formula, symmetry, system, method, remark, result
pristine (101̄0) facet of β-phase Si₃N₄, -, "Cl atom (bonded to Hf, and to Si of the surface; one of 2 alike) of intact adsorbed HfCl4, coverage 0.76 per nm²", PBEsol ΔSCF on r2SCAN+rVV10 geometries, "not checked against measurements; partly dissociated, with a bond stretched by over 18%; at best metastable, as a reacted form is lower", core-level Cl 2p3/2 binding-energy shift (relative to Cl bonded to Hf in gaseous HfCl4) 0.04 eV
an O vacancy near the interface of orthorhombic Hf0.5Zr0.5O2(100) on amorphous SiO2, -, 0.3 Å into the orthorhombic Hf0.5Zr0.5O2 from interface 2, TASK, one site in one model; the same calculation in HSE06 missed its lab check, transition level above valence band of orthorhombic Hf0.5Zr0.5O2 (0/-1) 4.66 eV; transition level above valence band of orthorhombic Hf0.5Zr0.5O2 (-1/-2) 4.77 eV
hydroxylated wurtzite ZnO(0001) with 5.6 bridging OH/nm², -, "reaction O-H* + ZrCp(NMe2)3 → O-Zr(C5H5)(NMe2)2* + HNMe2 (first ligand exchange), 1.08 nm² cell", RPBE//r2SCAN+rVV10, "r2SCAN+rVV10 missed its lab check on barriers; other bonds change too; the path ends above the lowest product, and the step's own rise may be far lower; the polar slab has an unscreened field", "overall barrier (largest rise from any state to a later one, desorption included) 0.84 eV"
Al₈SbAs₇, F4̄3m, "substitutional carbon impurity at the aluminum site (C(Al)), an ordered alloy, on the 16e site with 3 As + 1 Sb neighbours at a mean 2.49 Å", HSE06, this method missed its lab check, highest stable charge 1 e
Co, P6₃/mmc, "decohesion at a (0001) layer of lanthanum atoms substituting for cobalt, 4.78 La per nm² or 1 per 4 primitive cells of the plane, neutral cell, cut between atomic planes 1.98 Å apart", PBEsol, this method missed its lab check, "change in the relaxed work of separation per La atom (its segregation energy from the crystal to the new surface, negative if it embrittles) -4.19 eV; relative change in the relaxed work of separation (from the pure crystal's) -63.4 %"
a-InGaZnO (In:Ga:Zn = 3:1:1), -, "In atom (bonded to 6 O; 3.75 Å from the defect) at interstitial H (charge -1; as H on metal; nearest metals Zn at 1.9 Å, In at 1.9 Å, In at 2.1 Å, In at 3.1 Å and In at 3.2 Å)", LAK on r2SCAN geometries, "such values missed their lab check, which had only other elements; a learned potential made the glass; usually not the lowest form at this charge; includes a lasting rearrangement of the glass", quadrupole coupling C_Q of ¹¹⁵In 228 MHz
SiO2 on Si3N4, -, "Si dangling bond (backed by three N) with Al in place of the Si (charge -3; spin moment 1 μB; 2.1 Å into the amorphous Si3N4 from the interface; nearest its centre are Al at 0.0 Å, N at 1.8 Å and N at 1.8 Å) in a stack", PBEsol on HSE06 geometries, atoms' shifts narrowly missed their lab check; one small model of the interface, "initial-state N 1s binding-energy shift caused by the defect (one atom 1.8 Å from the defect's centre, the lower in value of 2 sorts there) -2.42 eV; initial-state N 1s binding-energy shift caused by the defect (one atom 1.8 Å from the defect's centre, the higher in value of 2 sorts there) -2.34 eV; initial-state N 1s binding-energy shift caused by the defect (one atom 1.9 Å from the defect's centre) -2.24 eV; initial-state Si 2p binding-energy shift caused by the defect (one atom 2.9 Å from the defect's centre) -1.68 eV; initial-state Si 2p binding-energy shift caused by the defect (one atom 3.0 Å from the defect's centre) -1.66 eV; initial-state O 1s binding-energy shift caused by the defect (one atom 3.1 Å from the defect's centre) -1.26 eV"
sigma-9 (114)[11̄0] symmetric tilt grain boundary in bcc Mo containing Li, -, one solute atom per 0.84 nm², PBEsol, the same calculation in r2SCAN missed its lab check, segregation energy from a substitutional site in bulk Mo (negative if bound) (most stable site) -0.56 eV
diamond cubic Si, -, "gold-sodium pair (Au(Si)–Naᵢ), charge +1, spin 1/2, about Cs symmetry, nucleus: Na with 9 Si at 2.52 to 2.84 Å and 1 Au at 2.68 Å, part of the defect, 4.47 Å from the atom with the most spin", DD-PBE0 on HSE06 geometries, the ground state is unsure; the isotropic part lacks core polarization, isotropic ²³Na hyperfine coupling a 0.75 MHz; axial ²³Na hyperfine coupling b (A∥ = a + 2b) 0.45 MHz
α-cristobalite SiO₂(101) with 4.9 × 10¹⁴ NH₂ cm⁻², -, "etch step (*O)2Si(OH)2 + H2O(g) + H2O(g) → (*O)Si(OH)3 + *OH + H2O(g) (H2O breaking the Si-O back bond, with a second H2O as the proton's relay; once the site has reacted with 1 H2O), 1.63 nm² cell", HSE06-D3(BJ)//r2SCAN+rVV10 with a ωB97M-V cluster correction, "not checked against measurements; the surface is metastable, as it has a lower form", "co-adsorption energy of both molecules before reaction (negative if bound) -1.04 eV; reaction energy (from the separated reactants to the separated products) 0.13 eV; reaction energy (from the separated reactants to the adsorbed products, before desorption) -0.56 eV"
a-In-Ga-O (cation ratio In:Ga = 1:2), -, "14 O atoms (those within 4 Å of the defect) at an O vacancy (charge +2; the missing O was bonded to 1 In and 2 Ga; nearest metals Ga at 2.1 Å, Ga at 2.2 Å, In at 2.9 Å, In at 3.3 Å and Ga at 3.4 Å)", r²SCAN, "not checked against measurements; a learned potential made the glass; without the cell's charged background, about 0.2 eV higher per unit of positive charge", mean initial-state O 1s binding-energy shift (relative to the same atoms without the defect) 0.40 eV
CH₃CHOH adsorbed on the (111) face of iridium after preadsorption of 1.9 C5H4CH3 groups per nm², -, 1.61 nm² cell, r2SCAN+rVV10//rev-vdW-DF2, the same calculation in rev-vdW-DF2 missed its lab check on clean surfaces, "formation energy (against CH4(g), H2O(g) and H2(g)) 1.31 eV"
abstraction reaction InCl₃ + GeH₃ → InCl₂ + GeH₃Cl in the gas phase, -, -, ωB97X-D3(BJ), -, Hirshfeld charge on the In in the first product 0.52 e; Ge-Cl distance (new bond in the second product) 2.15 Å; Ge-Cl Mayer bond order (new bond in the second product) 1.01; Hirshfeld charge on the Ge in the second product 0.33 e
zinc-blende InP, F-43m, "Cd on In's site next to N on P's site, charge -1, atom: N with 3 In at 2.20 to 2.21 Å and 1 Cd at 2.30 Å, part of the defect", r2SCAN ΔSCF, such values missed their lab check; one k-point can split like atoms by about 0.3 eV, core-level N 1s binding-energy shift (relative to N on P's site at charge 0) -0.55 eV; initial-state part of the N 1s shift (relative to N on P's site at charge 0) -0.58 eV; final-state (screening) part of the N 1s shift (relative to N on P's site at charge 0) 0.03 eV
YAl₃N₄, Cm, "substitutional palladium impurity at the yttrium site (Pd(Y)), an ordered alloy", G0W0@r2SCAN + r2SCAN relaxation energies, less sure for a partly filled d or f shell; a charge may not be stable; an unsure finite-size correction; the carriers may be the host's own; the host's gap may be too narrow; not converged with the cell's size; not checked against measurements, transition level above valence band (+3/+2) 0.11 eV
porous organosilicate glass (SiCOH) with a CH3:Si ratio of 2:3 (Si₂₇C₁₈O₄₅H₅₄ model), -, "reaction Si-CH3 + CH3OH → Si-OCH3 + CH4 of one molecule with one Si-CH3 bond, at one 1.83 Å bond picked as typical, with the attacked Si bonded to 3 O and 1 C, and the leaving C to 3 H and 1 Si at angles of 110°, 110° and 112° to the bond", r2SCAN on r2SCAN+rVV10 geometries, not checked against measurements; the glass is a bond-switching model, energy of the molecule beside the bond before it reacts (relative to the free gas and the empty glass) -0.30 eV
bare TiO₂(101) (anatase), -, "band of the Mo-O stretch of O bonded to Mo and two Ti (one mode per cell) at the reacting site before the step MoO2Cl* → MoO2* + Cl* (earlier: MoO2Cl2 dissociates at its bond to Cl), 1.2 nm² cell", r2SCAN+rVV10, -, mean length of the stretching bonds 1.818 Å; Cartesian force constant between the bond's two atoms (along the bond) 25.8 eV/Å²; share of the named motion in the band 77 %
a-Ga-Zn-O (cation ratio Ga:Zn = 1:1), -, "Zn atom (bonded to 4 O; 2.44 Å from the defect) at interstitial H (charge +1; as a hydroxyl; nearest metals Ga at 2.4 Å, Zn at 2.4 Å, Ga at 2.7 Å, Ga at 2.7 Å and Zn at 2.9 Å)", r²SCAN, "such values missed their lab check; a learned potential made the glass; includes a lasting rearrangement of the glass; the sign means little, as η is near 1", quadrupole coupling C_Q of ⁶⁷Zn -20.4 MHz; field-gradient asymmetry η 0.99
InAlP₂, P4̄m2, substitutional niobium impurity at the indium site (Nb(In)), r2SCAN with HSE06 band edges, a charge may not be stable, highest stable charge 2 e; lowest stable charge -1 e
Hf on Cu's site in amorphous Cu50Ta50, -, mean over sites, PBEsol on r2SCAN geometries, not checked against measurements; a learned potential made the glass; only 1 site gave a value; sites were chosen for an easy hop of the host's atom, binding energy to a neighbouring Cu vacancy (positive if they attract) -0.01 eV; barrier to hop into a neighbouring Cu vacancy 0.61 eV
O at an interstitial site near the interface between (0001)-oriented 4H-SiC and its Al₂O₃ overlayer, -, "5.2 Å into the amorphous Al2O3 from interface 2, the C face, (000-1), of 4H-SiC against Al2O3, bonded to 2 Al at charge 0, bonded to 3 Al at charge -2", HSE06, one site in one model, "net spin moment (charge state -1) 1 μB; length of the O atom's shortest bond, to Al (charge state -1) 1.875 Å; intrinsic atomic orbital (IAO) charge of the O atom (charge state -1) -0.64 e; largest Hirshfeld spin of one atom, on O (charge state -1) 0.48 μB"
monoclinic HfO₂ (1̄11) surface after fluorination (18.3 × 10¹⁴ F atoms/cm²), -, "N atom (bonded to 2 C and Zr, and to Hf of the surface) of intact adsorbed ZrCp(NMe2)3, coverage 0.76 per nm²", HSE06 ΔSCF on r2SCAN+rVV10 geometries, "its lab check passed, but had no case like this; the surface is metastable, as it has a lower form; partly dissociated, with a bond stretched by over 18%; a bond of the surface opens", "core-level N 1s binding energy (from the vacuum level of the adsorbate-free surface, calibrated to one measured line) 405.58 eV"
the first intermediate in the aqueous cleavage of the Si-Si bond of SiF3-Si(SiH3)2GeH3 (a cluster model of SiGe) by HF, -, "3 further explicit waters, etchant at 1 mol/L, associative path; at this point: adduct", ωB97M-V/SMD//B3LYP-D4, -, Si-Si Wiberg bond order (bond to the leaving group) 0.87; intrinsic atomic orbital charge on the central Si 1.72 e; intrinsic atomic orbital charge on the leaving Si -0.24 e
a-In-Ga-O (cation ratio In:Ga = 3:1), -, "In atom (bonded to 6 O and 1 H; to 6 O without the defect; 2.37 Å from the defect) at interstitial H (charge -1; as H on metal; nearest metals Ga at 1.6 Å, In at 2.4 Å, In at 3.1 Å, In at 3.3 Å and Ga at 3.6 Å)", r²SCAN, "such values missed their lab check, which had only other elements; a learned potential made the glass; usually not the lowest form at this charge; includes a lasting rearrangement of the glass", quadrupole coupling C_Q of ¹¹⁵In -282 MHz; field-gradient asymmetry η 0.35
gaseous RuCl(CO)3, -, name: tricarbonylchlororuthenium, binary-encounter-Bethe (BEB) theory on G0W0 levels//ωB97X-D3(BJ), not checked against measurements, total electron-impact ionization cross section at 70 eV 18.1 Å²; total electron-impact ionization cross section at 100 eV 18.0 Å²; total electron-impact ionization cross section at 200 eV 14.9 Å²; total electron-impact ionization cross section at 500 eV 9.04 Å²; total electron-impact ionization cross section at 1000 eV 5.56 Å²
CH4 adsorbed on Al-terminated γ-TiAl(110) precovered with 4.4 Al(CH3) per nm², -, 1.37 nm² cell, rev-vdW-DF2, this method missed its lab check on clean surfaces, adsorption energy (negative if bound) -0.15 eV; change in adsorption energy from the clean surface (positive if weaker) -0.04 eV
O_i near the SiO₂/Al₀.₂₅Ga₀.₇₅N interfaces (polar faces of Al₀.₂₅Ga₀.₇₅N), -, "0.5 Å into the amorphous SiO2 from interface 2, the N face, (000-1), of Al0.25Ga0.75N against SiO2, bonded to 1 Ga + 1 Si at charge +2, bonded to 1 Ga + 1 Si at charge -2", r²SCAN, one site in one model; a metastable level in HSE06; includes a wider rearrangement of the stack; an unsure charge correction; its depth differs with its charge; the same calculation in HSE06 missed its lab check, transition level above valence band of Al0.25Ga0.75N (-1/-2) 0.42 eV
HfN, Fm3̄m, "V in solid solution, rich limits set by the pure elements or spontaneous vacancies, ignoring other compounds", optB86b-vdW on r2SCAN geometries, not checked against measurements, "equilibrium activation energy of diffusion as an interstitial, from its most stable site (Hf-rich) 7.86 eV; equilibrium activation energy of diffusion as an interstitial, from its most stable site (N-rich) 9.51 eV"
adsorbate-free Ge(100) with buckled Ge-Ge dimers in a p(2×2) arrangement, -, "C atom (in C2H5; bonded to 2 H and C, and to Ge of the surface) of reacted AlEt3 (split into C4H10Al (on Ge) and C2H5 (on Ge)), coverage 0.78 per nm²", r2SCAN ΔSCF on r2SCAN+rVV10 geometries, not checked against measurements; other products may be lower, "core-level C 1s binding-energy shift (relative to C bonded to 2 H, C and Al in gaseous AlEt3) -0.72 eV; initial-state part of the C 1s shift (relative to C bonded to 2 H, C and Al in gaseous AlEt3) 1.40 eV; final-state (screening) part of the C 1s shift (relative to C bonded to 2 H, C and Al in gaseous AlEt3) -2.12 eV"
Σ7 (321)[1̄11] symmetric tilt boundary in fcc Au doped substitutionally with Sn, -, "one Sn atom per 0.32 nm² of boundary, pulled along its normal at 0 K with the lateral lattice held, 44-site bicrystal 5.1 Å across at its narrowest with boundaries 12 Å apart, strain counted from the clean bicrystal's length, tension positive", r²SCAN, -, normal stress (at 0% strain) -1.5 GPa; normal stress (at 3% strain) 3.1 GPa; normal stress (at 6% strain) 6.2 GPa; normal stress (at 9% strain) 7.7 GPa; normal stress (at 9.75% strain) 8.0 GPa; normal stress (at 10.5% strain) 7.3 GPa
Ti₂AlC, P6₃/mmc, "interstitial nitrogen (Nᵢ), most stable site, N next to 3 Al and 2 Ti, N taken from N2 gas", PBEsol on rescaled r2SCAN geometries, not checked against measurements, solution energy (without zero-point energy) -1.42 eV; solution energy (with zero-point energy from r2SCAN) -1.40 eV
"acetylacetone (enol) adsorbed on bare WC(0001), ending in W", -, "coverage 1.14 per nm², intact", vdW-DF2, the same calculation in r2SCAN+rVV10 missed its lab check, adsorption energy (negative if bound) -1.20 eV